Compound; Space group; Case; observed; Method; Remark; Result
Pt2Te(0001) surface; P63/mmc; film thickness 4.3 Å; -; DFT-r2SCAN; -; electronic density of states near the Fermi level (within about 0.2 eV) 0.712 states/eV per atom
Sr3Pd2Sn3; C2/m; -; -; DFT-r2SCAN; -; lowest Γ-point phonon frequency excluding acoustic modes (imaginary reported as negative) -25.51 1/cm
TaCoSi; F-43m; substitutional W impurity at the Ta site, 1 in every 8 substituted; -; DFT-r2SCAN; -; "a-axis length 5.582 angstrom; ⟨d⟩ from the doped site to its 4 NNs 2.376 angstrom; volume change per atom -0.541 %"
Ti2Cr; I4/mmm; (101) surface, 5.8 Å film; -; DFT (LDA); doubtful: it includes the strain energy of another functional's geometry; surface energy σ 2.56 J/m²
tetragonal perovskite BTO; -; substitutional Hf impurity at the Ti site, 25% Hf substitution; undoped BaTiO3 (tetragonal, P4mm): band gap = 3.2 eV (approximate); DFT-HSE06; -; "computed widest gap in the density of states around EF 3.608 eV; computed ε(lowest unoccupied) − ε(highest occupied) 3.608 eV"
niobium diphosphide(110) surface; C2/m; film thickness 6.0 Å; -; DFT-r2SCAN; doubtful; vacuum work function 5.00 eV
L12 Pt3Al; -; -; -; DFT (LDA); -; electronic density of states near the Fermi level (within about 0.4 eV) 0.599 states/eV per atom
AlB2N3; Pm; neutral N-site vacancy (site 2 of 6), 48-atom supercell; -; AM05; -; "total spin magnetic moment of the cell 0.996 μ_B; largest local spin magnetic moment μ_spin 0.145 μ_B"
MgPd3Cu2; -; (10-10) thin film, ~7 Å slab cut parallel to the {211} planes of the cubic parent structure; -; LDA (VWN); -; electronic density of states near the Fermi level (within about 0.2 eV) 0.310 states/eV per atom
LaCu7O12; Im-3; neutral La antisite on the Cu site (6-fold site), 40-atom supercell; -; HSE03; -; electronic density of states near the Fermi level (within about 0.4 eV) 0.175 states/eV per atom
La2Pd6BSn; C2/m; -; -; HISS; -; electronic density of states near the Fermi level (within about 0.4 eV) 0.400 states/eV per atom
Cd3S2Se; Fdd2; (010) surface, 18.8 Å film; -; DFT-HSE06; -; IP 6.48 eV
Fe3N2(001) surface; Pnma; film thickness 22.0 Å; -; DFT-HSE06; -; vacuum work function 4.37 eV
Ba4GaFeSe2; Pm; -; -; SOGGA; -; magnetization M 0.26 μ_B/atom
TiMn2Al; Fm-3m; In substituting for Al, 1 in 8; -; DFT-PBEsol; doubtful; substitutional energy 1.37 eV
Y2PtSi3; P6/mmm; substitutional Ge impurity at the Si site, 1 in every 12 substituted; -; DFT-r2SCAN; -; "a-axis length 8.120 angstrom; c-axis lattice parameter 4.114 angstrom; ⟨d⟩ from the doped site to its 3 NNs 2.388 angstrom; volume change per atom 0.498 %"
Ti2RhC; R-3m; N substituting for C, 1 in 7; -; DFT-PBEsol; -; electronic density of states near the Fermi level (within about 0.4 eV) 0.659 states/eV per atom
potassium uranate(001) surface; I4/mmm; film thickness 19.8 Å; -; PBEsol+SOC; -; IP 3.41 eV
Pb3SnS4; P21/m; -; -; PET-MAD-S 1.6 (machine-learned potential); -; V/N 26.8 Å³ per atom
Pt5Al; Cmmm; substitutional Ni impurity at the Pt site (site 1 of 3), 1 in every 30 substituted; -; DFT-PBEsol; -; "electronic density of states near the Fermi level (within about 0.4 eV) 0.729 states/eV per atom; spin polarisation of the electronic states near the Fermi level -2.87 %; total spin magnetic moment of the cell 1.094 μ_B; largest local spin magnetic moment μ_spin 0.489 μ_B"
CoAuIn; P3m1; -; -; DFT-PBEsol; -; V/N 15.8 Å³ per atom
Rb2Cu2STe; Amm2; neutral Cu-on-Te antisite, 36-atom cell; -; DFT-HSE06; doubtful; computed widest gap in the density of states around EF 1.158 eV
YPSe4; P-1; -; -; r2SCAN+rVV10; -; "computed widest gap in the density of states around EF 1.453 eV; computed ε(lowest unoccupied) − ε(highest occupied) 1.453 eV"
CaSc4Ni5(101) surface; P4/mmm; film thickness 12.4 Å; -; BEEF-vdW; -; electronic density of states near the Fermi level (within about 0.2 eV) 0.744 states/eV per atom